First-principles data

Sc-doped, O-deficient tetragonal HfO2 (P42/nmc) with Sc on 6.25% of cation sites and compensating vacancies on 1.56% of O sites, lattice-matched to the polar phase's (001) plane under 0% biaxial strain, own minimum-energy orientation, cation disorder from a single Hf30Sc2O63 SQS by r²SCAN+rVV10 (remark: the tetragonal cell is distorted, and is tetragonal only on average) => mean Bader charge of Sc 2.12 e, mean Bader charge of Hf 2.73 e, mean Bader charge of O -1.37 e
monoclinic ZrO2(-111), hydroxylated (4.5 bridging OH per nm²), tetrakis(dimethylamido)hafnium adsorbed on a full inhibitor layer of butanethiol (bound by BuSH + OH* → C4H9S* + H2O; 3.0 per nm²), 1.33 nm² periodic slab, gas held at 10 Pa by transition-state theory on r²SCAN+rVV10 (remark: not checked against measurements; with estimated vibrations) => log10 of the equilibrium fractional coverage by the intact molecule, ignoring reactions (250 °C) -6.4
β-Si3N4(0001) with NH2 and NH coverages of 6.0 and 6.0 nm⁻², band of the antisymmetric C-H stretch of CH2 bonded to two C (mixed with the antisymmetric C-H stretch of CH2 bonded to C and Si; antisymmetric C-H stretch of CH3 bonded to C; one mode per cell) at the reacting site after the step N-H* + Si(nPr)Cl3 → N-Si(nPr)Cl2* + HCl, cell area 1.5 nm² by DFT-PBEsol (remark: not checked against measurements; the product may have lower forms; rough, from few k-points) => infrared intensity (per cell, summed over both in-plane directions) 1.9 km/mol
INT2 for Si–Sn bond cleavage in Si(OH)3-SnH3 (SiGeSn cluster model) by aqueous OH⁻, 3 further explicit waters, etchant at 1 mol/L, associative path; at this point: with the bond broken and a new group on the center by ωB97M-V/SMD//B3LYP-D4 => intrinsic atomic orbital charge on the central Si 1.94 e, intrinsic atomic orbital charge on the leaving Sn -0.09 e
SiMe3Cl adsorbed on GaN(0001), with NH2 on three in four of the top Ga atoms and NH3 on the rest, coverage 0.95 per nm², intact by rev-vdW-DF2//r²SCAN+rVV10 (remark: not checked against measurements; the slab has an unscreened polarization field) => adsorption energy (negative if bound) -0.38 eV
Si(110) surface with each topmost Si atom bonded to one F atom, etch step (*Si)(*SiF)2SiF + MeOH(g) → (*Si)(*SiF)2Si(OCH3) + HF(g) (MeOH replacing F), 1.25 nm² surface cell by transition-state theory on rev-vdW-DF2//r²SCAN+rVV10 (remark: r2SCAN+rVV10 missed its lab check on barriers) => log10 of the rate of crossing the barrier in s⁻¹ (from the gas at 1 Torr, per free site, 25 °C) -8.4, log10 of the rate of crossing the barrier in s⁻¹ (from the gas at 1 Torr, per free site, 250 °C) -4.3, log10 of the rate of crossing the barrier in s⁻¹ (from the gas at 1 Torr, per free site, 600 °C) -2.0, log10 of the rate constant of crossing the barrier in s⁻¹ (from the adsorbed state, 25 °C) -4.6, log10 of the rate constant of crossing the barrier in s⁻¹ (from the adsorbed state, 250 °C) 2.5, log10 of the rate constant of crossing the barrier in s⁻¹ (from the adsorbed state, 600 °C) 6.4
amorphous SiO2 with 4.1 OH per 100 Å² of surface, reaction APTES → C9H22NO3Si* + H* (by N-H scission, opening one of the surface's Si-O bonds; APTES = (3-aminopropyl)triethoxysilane), 1.45 nm² supercell by r²SCAN+rVV10 (remark: one patch of a glass that a learned potential made; the slab has a lower form) => H-O distance at the transition state (a bond that the reaction forms) 1.32 Å, N-Si distance at the transition state (a bond that the reaction forms) 1.78 Å, N-H distance at the transition state (a bond that the reaction breaks) 1.22 Å, O-Si distance at the transition state (a bond that the reaction breaks) 2.53 Å, lower bound on the transition state's imaginary frequency 818 cm-1
Σ35 (513)[11-2] symmetric tilt grain boundary in fluorite CoSi2 by RPBE (remark: not checked against measurements; may include another fault beside the boundary; a lower structure may exist) => work of separation 2.40 J/m²